First-principles data

At the HSE06 on r²SCAN geometries level, an O atom (bonded to 1 In, 2 Ga and 1 Zn; 2.98 Å from the defect) at an O vacancy holding one H (charge -1; as H on metal; the missing O was bonded to 2 In and 1 Ga; nearest metals In at 1.8 Å, Ga at 2.1 Å, In at 2.4 Å, In at 3.5 Å and Ga at 3.5 Å) in InGaZnO4 (amorphous, quench rate = 270 K/ps) (remark: such values missed their lab check; a learned potential made the glass; it may ionize in a larger cell; metals trap two of the electrons, and in HSE06 such forms are almost never as stable as charge +1) shows a quadrupole coupling C_Q of ¹⁷O of 2.99 MHz.